| Formula | Symmetry | Case | Theory | E$_{CBM}$ − E$_{VBM}$ of the bands used (HSE06+SOC) [eV] |
|---|---|---|---|---|
| Ga2Te3 | I-42d | temperature: 600, bands: hse06, carriers: holes, doping: 19 | r²SCAN's bands fitted to HSE06's (with spin-orbit coupling) | 0.98 |
| KSnSb | R3m | temperature: 600, bands: hse06, carriers: electrons, doping: 19 | r²SCAN's bands fitted to HSE06's (with spin-orbit coupling) | 0.68 |
| ZnPbP$_8$ | P4/nmm | temperature: 600, bands: hse06, carriers: holes, doping: 19 | r²SCAN's bands fitted to HSE06's (with spin-orbit coupling) | 0.41 |
| Rb$_4$ZnGa$_{12}$Sb$_4$P$_6$ | I$\bar{4}$3m | temperature: 600, bands: hse06, carriers: electrons, doping: 19 | r²SCAN's bands fitted to HSE06's (with spin-orbit coupling) | 1.39 |
| sulvanite-type Cu3VTe4 | P-43m | temperature: 600, bands: hse06, carriers: holes, doping: 19 | r²SCAN's bands fitted to HSE06's (with spin-orbit coupling) | 1.05 |
| CuAs$_2$ | P2$_1$/c | temperature: 600, bands: hse06, carriers: electrons, doping: 19 | r²SCAN's bands fitted to HSE06's (with spin-orbit coupling) | 1.14 |
| Na3HTe | P63/mmc | - | r²SCAN's bands fitted to HSE06's (with spin-orbit coupling) | 3.26 |
| In4AsP3 | P-43m | - | r²SCAN's bands fitted to HSE06's (with spin-orbit coupling) | 1.10 |
| TlSe-type TlInS$_2$ | I4/mcm | temperature: 600, bands: hse06, carriers: holes, doping: 19 | r²SCAN's bands fitted to HSE06's (with spin-orbit coupling) | 1.18 |
| La3Au3Bi4 | I-43d | temperature: 900, bands: hse06, carriers: holes, doping: 19 | r²SCAN's bands fitted to HSE06's (with spin-orbit coupling) | 0.47 |
| rock-salt LaP | - | temperature: 900, bands: hse06, carriers: electrons, doping: 19 | r²SCAN's bands fitted to HSE06's (with spin-orbit coupling) | 0.11 |
| rutile SnO$_2$ | P4$_2$/mnm | - | r²SCAN's bands fitted to HSE06's (with spin-orbit coupling) | 2.83 |
| HgInAlSe4 | I-4 | - | r²SCAN's bands fitted to HSE06's (with spin-orbit coupling) | 1.78 |
| Te$_4$S | P3$_2$21 | temperature: 300, bands: hse06, carriers: electrons, doping: 19 | r²SCAN's bands fitted to HSE06's (with spin-orbit coupling) | 0.90 |
| CdGe7Te8 | R3m | temperature: 600, bands: hse06, carriers: holes, doping: 19 | r²SCAN's bands fitted to HSE06's (with spin-orbit coupling) | 0.60 |
| LiInSb$_4$ | Pnma | temperature: 600, bands: hse06, carriers: electrons, doping: 19 | r²SCAN's bands fitted to HSE06's (with spin-orbit coupling) | 0.60 |
| In$_4$Al$_4$SnSiTe$_8$ | P$\bar{4}$ | temperature: 600, bands: hse06, carriers: electrons, doping: 19 | r²SCAN's bands fitted to HSE06's (with spin-orbit coupling) | 1.54 |
| CsIr5S8 | C2/m | temperature: 600, bands: hse06, carriers: holes, doping: 19 | r²SCAN's bands fitted to HSE06's (with spin-orbit coupling) | 1.64 |
| ordered GaAs$_{0.75}$P$_{0.25}$ | P$\bar{4}$3m | - | r²SCAN's bands fitted to HSE06's (with spin-orbit coupling) | 1.59 |
| zinc-blende Sn$_{0.5}$Si$_{0.5}$ | - | temperature: 600, bands: hse06, carriers: electrons, doping: 19 | r²SCAN's bands fitted to HSE06's (with spin-orbit coupling) | 0.99 |
| marcasite-type RuSb$_2$ | - | - | r²SCAN's bands fitted to HSE06's (with spin-orbit coupling) | 0.51 |
| InSe | Pnnm | temperature: 600, bands: hse06, carriers: electrons, doping: 19 | r²SCAN's bands fitted to HSE06's (with spin-orbit coupling) | 1.17 |
| SrGeO3 | Pm-3m | temperature: 300, bands: hse06, carriers: electrons, doping: 19 | r²SCAN's bands fitted to HSE06's (with spin-orbit coupling) | 2.01 |
| LuSc$_5$Au$_6$Sb$_8$ | I$\bar{4}$ | temperature: 600, bands: hse06, carriers: holes, doping: 19 | r²SCAN's bands fitted to HSE06's (with spin-orbit coupling) | 0.78 |